crystal & case & theory & remark & result \\
\hline
bare α-Al2O3(0001) & surface Al atom (bonded to 3 O, and to O of the adsorbate; 0.4 Å above the adsorbate-free surface's top heavy atom) beside adsorbed atomic O, coverage 0.73 per nm² & r²SCAN ΔSCF on r²SCAN+rVV10 geometries & its calibration, in a metal, may not carry over & Al 2p3/2 binding energy (referenced to the vacuum level of the adsorbate-free surface, calibrated to one measured line) 78.95 eV \\
clean (110)-oriented RuAl surface & surface Al atom (bonded to 6 Ru and Al, and to O of the adsorbate; 0.2 Å above the adsorbate-free surface's top heavy atom) beside reacted RuO4 (split into O2Ru (on Al and Ru) and 2 × O (on Al and Ru)), θ = 1.00 nm⁻² & RPBE ΔSCF on r²SCAN+rVV10 geometries & its lab check passed, but had no case like this; its calibration, in a metal, may not carry over; other products may be lower & Al 2p3/2 core-level binding energy (CLBE, Fermi-level reference, aligned to one measured peak) 72.18 eV \\
clean (110)-oriented NiAl surface & surface Al atom (bonded to 6 Ni and 4 Al, and to Cl of the adsorbate; level with the adsorbate-free surface's top heavy atom) beside adsorbed atomic Cl, θ = 1.08 nm⁻² & RPBE ΔSCF on r²SCAN+rVV10 geometries & its lab check passed, but had no case like this; its calibration, in a metal, may not carry over & Al 2p3/2 core-level binding energy (CLBE, Fermi-level reference, aligned to one measured peak) 72.90 eV \\
bare Al(111) surface & surface Al atom (bonded to 8 Al, and to O of the adsorbate; 0.3 Å above the adsorbate-free surface's top heavy atom) beside intact adsorbed acetylacetone (enol), θ = 0.91 nm⁻² & RPBE ΔSCF on r²SCAN+rVV10 geometries & its lab check passed, but had no case like this & Al 2p3/2 core-level binding energy (CLBE, Fermi-level reference, aligned to one measured peak) 72.98 eV; ΔBE(Al 2p3/2) vs. the substrate peak 0.33 eV \\
AlN(10-10) with one NH$_2$ adsorbed at each top-layer Al site and one H at each top-layer N site & Al atom (in AlClH2N; bonded to N and Cl, and to 2 N of the surface) of the adsorbed product of the step N-AlMeCl* + NH3 → N-AlCl(NH2)* + CH4 (earlier: AlMe2Cl monomer binds at N-H and loses Me as CH4), θ = 1.08 nm⁻² & PBEsol ΔSCF on r²SCAN+rVV10 geometries & its lab check passed, but had no case like this; its calibration, in a metal, may not carry over; the product may have lower forms & Al 2p3/2 binding energy (referenced to the vacuum level of the adsorbate-free surface, calibrated to one measured line) 77.90 eV \\